| crystal | symmetry | system | theory | remark | equilibrium activation energy for diffusion by the Hf vacancy mechanism, relative to its most stable site (Hf-rich limit) [eV] | equilibrium activation energy for diffusion by the Hf vacancy mechanism, relative to its most stable site (B-rich limit) [eV] |
|---|---|---|---|---|---|---|
| HfB2 | P6/mmm | bismuth impurity atoms dissolved, Δμi ≤ 0 and vacancy E_f ≥ 0 as the only bounds on the rich limits, no limits from other compounds | optB86b-vdW on r2SCAN geometries | the same calculation in r2SCAN missed its lab check; may not be converged with the cell's size; this route is in doubt | 10.10 | 6.97 |